Computed values

Within r2SCAN+rVV10//rev-vdW-DF2, N₂H₄* → NH₂NH* + H* on Cp-precovered Ru(0001) (1.3 Cp/nm²) (periodic surface cell of 1.59 square nanometres) (remark: not checked against measurements) is found to have a reaction energy relative to isolated adsorbed species, without coadsorbate interactions of -0.87 eV.

Within rev-vdW-DF2, the reaction step Ta(NH₃)F₅(ad) → Ta(NH₂)(HF)F₄(ad) over ε-TaN(101̄1) with nitrogen termination (remark: this method puts whole depositions too far uphill) is found to have a reaction energy relative to isolated adsorbed species, without coadsorbate interactions of 1.09 eV.

Within r2SCAN+rVV10, the reaction SiH2(NEt2)2 → SiH(NEt2)2* + H* (SiH2(NEt2)2 = bis(diethylamino)silane) at a full inhibitor layer of aniline (bound by aniline → C6H6N* + ½ H2; 2.6 per nm²) on bare Mo(110) slab (1.54 nm² periodic slab model) (remark: not checked against measurements; a product has no bond to the surface, and might desorb) is found to have an energy of the adsorbed products relative to the separated reactants of 0.60 eV.

*Al(CH₃O)Cl → *Al(CH₃O) + *Cl on Al₃Ta(110) (Al-terminated) was studied in RPBE//rev-vdW-DF2 (remark: this method puts whole depositions too far uphill), where its reaction energy relative to isolated adsorbed species, without coadsorbate interactions equals 0.82 eV.

Within r2SCAN+rVV10//rev-vdW-DF2, decomposition of adsorbed CHCO to adsorbed CH and adsorbed CO on the Rh(111) surface (remark: not checked against measurements; the slab's lower magnetic state isn't used) is found to have a reaction energy relative to isolated adsorbed species, without coadsorbate interactions of -1.33 eV.

Within optB88-vdW//rev-vdW-DF2, RhF₃* → RhF₂* + F* on Al/Rh-terminated RhAl(110) (remark: this method puts whole depositions too far uphill) is found to have a reaction energy relative to isolated adsorbed species, without coadsorbate interactions of -0.99 eV.

The reaction MoOCl4 → MoOCl2* + Cl* + Cl* (in which further bonds part too) on clean C54-TiSi₂(001) (1.57 nm² periodic slab model) was studied in RPBE//r2SCAN+rVV10 (remark: not checked against measurements; other bonds change too; the slab has a lower form), where its energy of the adsorbed products relative to the separated reactants equals -4.90 eV.

Within optB88-vdW//r2SCAN+rVV10, the reaction O-H* + Hf(OtBu)4 → O-Hf(OtBu)3* + tBuOH (Hf(OtBu)4 = tetrakis(tert-butoxo)hafnium) at a full inhibitor layer of acetic acid (bound by AcOH + OH* → C2H3O2* + H2O; 3.4 per nm²) on amorphous SiO2 with 4.1 OH per nm² (1.45 nm² cell) (remark: not checked against measurements; one patch of a glass that a learned potential made; the slab has a lower form) is found to have an energy of the adsorbed products relative to the separated reactants of -0.82 eV.

Within optB88-vdW//rev-vdW-DF2, SiH₃F* → SiH₂F* + H* on the Si-terminated tetragonal MoSi₂(112) surface (remark: not checked against measurements) is found to have a reaction energy relative to isolated adsorbed species, without coadsorbate interactions of -1.02 eV.

the reaction Mo(N(CH3)2)3(NH)* → Mo(N(CH3)2)3* + NH* on Mo/N-terminated β-Mo2N(001) was studied in r2SCAN+rVV10//rev-vdW-DF2 (remark: this method puts whole depositions too far uphill), where its reaction energy relative to isolated adsorbed species, without coadsorbate interactions equals -0.06 eV.

CH₃C(CH₃)N* → CH₃C(CH₂)N* + H* on Ni(111) was studied in RPBE//rev-vdW-DF2 (remark: not checked against measurements), where its reaction energy relative to isolated adsorbed species, without coadsorbate interactions equals 0.39 eV.

The etch step (*Si)SiF3 → *SiF + SiF2(g) (SiF2 leaving; once the site has reacted with 2 HF) on (111) surface of silicon with one H atop every top-layer Si atom (in-plane supercell area: 1.15 nm2) was studied in r2SCAN+rVV10 (remark: not checked against measurements), where its ΔE_rxn before desorption of the products equals 1.78 eV.

Within rev-vdW-DF2, the reaction Si(CH3)3(N(C(CH3)(NCH3))(CH3))* → Si(CH3)2(N(C(CH3)(NCH3))(CH3))* + CH3* on Cu(111) (remark: not checked against measurements) is found to have a reaction energy relative to isolated adsorbed species, without coadsorbate interactions of 0.25 eV.

Within rev-vdW-DF2//r2SCAN+rVV10, the reaction HfCp(NMe2)3 → C11H22HfN3* + H* (by C-H scission; HfCp(NMe2)3 = (cyclopentadienyl)tris(dimethylamido)hafnium) at a full inhibitor layer of N,N-dimethylaniline (bound by PhNMe2 → C8H10N* + ½ H2; 2.0 per nm²) on bare W(110) slab (1.48 nm² periodic slab model) (remark: not checked against measurements; a product has no bond to the surface, and might desorb) is found to have an energy of the adsorbed products relative to the separated reactants of 0.14 eV.

The reaction Ge-O + H2 → Ge-H + H-O of one molecule with one Ge-O bond in glassy GeO₂ (single typical site: bond length 1.74 Å, Ge under attack with 4 O neighbors, departing O with 2 Ge neighbors and a bond angle of 126°) was studied in PBE0-D3(BJ) on r2SCAN+rVV10 geometries (remark: the same calculation in r2SCAN+rVV10 missed its lab check on reaction energies; a learned potential made the glass; reducing the cations instead may be far more favourable), where its ΔE_rxn (vs. free molecule + empty glass, negative = favourable) equals 0.18 eV.

Within r2SCAN+rVV10//rev-vdW-DF2, the reaction Ir(MeCp)* + O* → Ir* + cyclo[C(CH3)(O)CHCHCHCH]* on Ir(111) (remark: this method puts whole depositions too far uphill) is found to have a reaction energy relative to isolated adsorbed species, without coadsorbate interactions of 1.16 eV.